Simulation summary

Compound & Symmetry & System & measured & Functional & Remark & Result \\
\hline
CaAl$_{2}$Ga$_{2}$O$_{7}$ & P$\bar{1}$ & - & - & DFT-PBEsol & - & formation energy -2.61 eV/atom \\
Ca$_{2}$HFCl$_{2}$ & P$\bar{4}$m2 & - & - & HSE12 & - & bulk modulus 45 GPa \\
Al$_{6}$PAs$_{5}$ & C222 & -1.5% isotropic strain within the (001) plane & - & DFT (r2SCAN) & - & energy relative to the unstrained cell 4.029 meV/atom; mean in-plane stress, positive in tension -1.942 GPa \\
TiAgZn$_{2}$ & Fm$\bar{3}$m & - & - & hybrid DFT (HSE06) & - & lowest optical phonon at the zone centre (negative if imaginary) 144.4 cm⁻¹ \\
stannite-type Cu$_{2}$ZnSiTe$_{4}$ & - & - & band gap 1.47 eV (stannite, 300 K, direct) & hybrid DFT (HSE06) & - & calculated smallest direct gap 1.171 eV \\
NaK2AgO2 & I4/mmm & - & - & PBEsol+D3 & - & mean electron effective mass 0.92 m_e \\
Mg$_{3}$ZnO$_{4}$ & Pmm2 & +3% isotropic strain within the (001) plane & - & WC & - & volume 11.6 Å³/atom \\
AgZn$_{2}$GaO$_{4}$ & I$\bar{4}$2m & - & - & SevenNet-0 (machine-learned potential) & - & volume 13.2 Å³/atom \\
Al$_{6}$Si$_{5}$ & R$\bar{3}$c & fixed Al$_{6}$Ge$_{5}$ cell & - & DFT (r2SCAN) & - & lowest optical phonon at the zone centre (negative if imaginary) 77.44 cm⁻¹ \\
Li$_{3}$ClI$_{2}$ & Imm2 & +0.75% isotropic strain within the (001) plane & - & AM05 & - & calculated band gap 4.25 eV \\
TiSiO$_{4}$ & Cmmm & - & - & DFT (LDA) & - & mean electron effective mass 0.83 m_e \\
LuCuGe & P63/mmc & - & - & hybrid DFT (HSE06) & without LO-TO splitting & highest zone-center phonon frequency 244 cm-1 \\
BeMg3Te3S & Cm & - & - & DFT-PBEsol & - & hole mass (harmonic mean over directions) 0.431 m_e; shear modulus (Hill average) 17.27 GPa; Young's modulus (Hill average) 46.05 GPa; Poisson's ratio (Hill average) 0.333; longitudinal speed of sound in a polycrystal 4.275 km/s \\
monoclinic Hg2Zn4TeSSe4 & C2 & - & - & DFT-PBEsol & - & formation energy -0.48 eV/atom \\
Ta$_{2}$NbPt$_{3}$Al$_{6}$ & Cmmm & - & - & PET-OMat-S (machine-learned potential) & doubtful: the cell and its end members may not have kept one structure & energy of mixing from NbPtAl2 and TaPtAl2 in the P4/mmm structure -0.184 meV/atom \\
Na$_{2}$BF$_{5}$ & I4$_{1}$/amd & - & - & PET-MAD-S 1.6 (machine-learned potential) & - & formation energy -3.10 eV/atom \\